rhombohedral La4Ni2InB6 (space group R-3m) by r²SCAN → average Bader volume per La atom 22.4 Å^3, average Bader volume per Ni atom 13.9 Å^3, average Bader volume per In atom 37.7 Å^3, average Bader volume per B atom 8.6 Å^3
monoclinic Pd8AgTe2 (space group Cm) by r²SCAN → average Bader volume per Pd atom 16.7 Å^3, average Bader volume per Ag atom 17.0 Å^3, average Bader volume per Te atom 18.5 Å^3
monoclinic HgGe(PO4)2 (space group C2/m) by r²SCAN → average Bader volume per Hg atom 21.4 Å^3, average Bader volume per Ge atom 5.7 Å^3, average Bader volume per P atom 2.8 Å^3, average Bader volume per O atom 14.3 Å^3
tetragonal Zr2MnSi2 (space group P4/mbm) by r²SCAN → average Bader volume per Zr atom 14.8 Å^3, average Bader volume per Mn atom 15.7 Å^3, average Bader volume per Si atom 20.0 Å^3
Fe2Ga (space group P-62m) by r²SCAN → average Bader volume per Fe atom 12.2 Å^3, average Bader volume per Ga atom 13.4 Å^3
rhombohedral Y2PdZn16 (space group R3m) by r²SCAN → average Bader volume per Y atom 16.3 Å^3, average Bader volume per Pd atom 18.8 Å^3, average Bader volume per Zn atom 15.1 Å^3
TbIrIn (space group P-62m) by r²SCAN → average Bader volume per Tb atom 16.8 Å^3, average Bader volume per Ir atom 27.0 Å^3, average Bader volume per In atom 20.0 Å^3
monoclinic SnGeOF2 (space group C2/m) by r²SCAN+rVV10 → average Bader volume per Sn atom 23.9 Å^3, average Bader volume per Ge atom 19.1 Å^3, average Bader volume per O atom 14.2 Å^3, average Bader volume per F atom 14.0 Å^3
monoclinic CsRbNpS3 (space group C2/c) by r²SCAN+rVV10 → average Bader volume per Cs atom 43.1 Å^3, average Bader volume per Rb atom 29.3 Å^3, average Bader volume per Np atom 22.4 Å^3, average Bader volume per S atom 39.0 Å^3
monoclinic K3LuF6 (space group C2/m) by r²SCAN → average Bader volume per K atom 20.6 Å^3, average Bader volume per Lu atom 11.7 Å^3, average Bader volume per F atom 18.3 Å^3
monoclinic Zn3V9O16 (space group C2) by r²SCAN+U → average Bader volume per Zn atom 10.7 Å^3, average Bader volume per V atom 8.1 Å^3, average Bader volume per O atom 12.1 Å^3
cubic ScMnRhPt (space group F-43m) by r²SCAN → average Bader volume per Sc atom 9.4 Å^3, average Bader volume per Mn atom 11.4 Å^3, average Bader volume per Rh atom 19.5 Å^3, average Bader volume per Pt atom 22.8 Å^3
tetragonal Sn3AsTe2 (space group I4/mmm) by r²SCAN+rVV10 → average Bader volume per Sn atom 24.5 Å^3, average Bader volume per As atom 28.8 Å^3, average Bader volume per Te atom 35.3 Å^3
La2GeSi (space group Pmc21) by r²SCAN → average Bader volume per La atom 25.6 Å^3, average Bader volume per Ge atom 27.6 Å^3, average Bader volume per Si atom 27.0 Å^3
SrNiAuSn2 (space group P4/nmm) by r²SCAN → average Bader volume per Sr atom 19.1 Å^3, average Bader volume per Ni atom 18.2 Å^3, average Bader volume per Au atom 25.8 Å^3, average Bader volume per Sn atom 24.8 Å^3
monoclinic C12H10N2 (space group Pc) by r²SCAN+rVV10 → average Bader volume per C atom 10.4 Å^3, average Bader volume per H atom 6.5 Å^3, average Bader volume per N atom 17.2 Å^3